Task: estimate the DFT-PBEsol result for a (10-11)-oriented Co4Pd surface (R-3m) (8.8 Å film).
Answer: computed band gap Eg 0.0 eV